Computed values

formula  symmetry  system  theory  remark  γ_surf [J m⁻²]  expt.
Y2Ni2BiSb  #160  (11-20) facet, d_slab = 4.5 Å  GGA-PBE  -  1.07  -
Sn2Si3C4Ge  #160  (11-20) facet, d_slab = 5.1 Å  GGA-PBEsol  -  1.41  -
rock-salt GeC  #225  (001) facet, d_slab = 10.9 Å  r²SCAN  doubtful: it includes the strain energy of another functional's geometry  0.79  -
matlockite-type SrFBr  P4/nmm  (100) surface, 4.2 Å film  r²SCAN  -  0.30  -
CuFe  #166  (11-20) facet, d_slab = 8.7 Å  GGA-PBE  doubtful: it includes the strain energy of another functional's geometry  2.17  -
InBi  #129  (100) facet, d_slab = 14.7 Å  DFT-LDA  -  0.61  -
face-centered cubic Ti  -  (001) facet, d_slab = 4.1 Å  r²SCAN  doubtful: it includes the strain energy of another functional's geometry  1.55  Ti (phase not stated): mean surface energy 1.69 J/m² (at melting point)
WZ AlAs  -  (11-20) facet, d_slab = 10.0 Å  GGA-PBEsol  -  0.74  -
delafossite CuRhO2  #166  (10-10) facet, d_slab = 3.5 Å  GGA-PBE  doubtful: it includes the strain energy of another functional's geometry  0.96  -
MoAg  #11  (010) facet, d_slab = 6.1 Å  PET-OMat-S (machine-learned potential)  -  1.83  -
Cd2ZnS2Se  #44  (010) facet, d_slab = 6.1 Å  SCAN  doubtful: it includes the strain energy of another functional's geometry  0.52  -
GaAlN2  #156  (11-20) facet, d_slab = 4.8 Å  DFT-LDA  doubtful: it includes the strain energy of another functional's geometry  2.32  -
ZrTiSi2  #31  (100) facet, d_slab = 3.7 Å  SevenNet-l3i5 (machine-learned potential)  -  1.94  -
RuIrCo3  #107  (110) facet, d_slab = 3.7 Å  r²SCAN  doubtful: it includes the strain energy of another functional's geometry  2.63  -
SnSiO4  Cmmm  (010) surface, 12.9 Å film  PET-OMAD-S (machine-learned potential)  -  1.24  -
antifluorite Rb2Se  -  (110) facet, d_slab = 23.0 Å  MACE-MPA-0 (machine-learned potential)  -  0.20  -
TiRuO4  #113  (100) facet, d_slab = 7.0 Å  GGA-PBEsol  -  1.38  -
ZrTiO4  #26  (110) facet, d_slab = 3.6 Å  rigid-ion Morse (force field)  -  0.76  -
rock-salt CdS  #225  (001) facet, d_slab = 5.4 Å  PET-OMat-S+D3(BJ) (machine-learned potential)  -  0.51  -
Hg2P3Cl  C2/c  (001) surface, 15.0 Å film  PET-OMat-S+D3(BJ) (machine-learned potential)  -  0.74  -
Cd2HgSTe2  #44  (010) facet, d_slab = 6.7 Å  GGA-PBEsol  -  0.29  -
CaPd2As2  #139  (100) facet, d_slab = 6.4 Å  DFT-LDA  doubtful: it includes the strain energy of another functional's geometry  1.03  -
NbWMo  P3m1  (11-20) surface, 4.5 Å film  GGA-PBEsol  -  3.02  -
K4ZnP2  #166  (11-20) facet, d_slab = 11.2 Å  GGA-PBE  doubtful: it includes the strain energy of another functional's geometry  0.38  -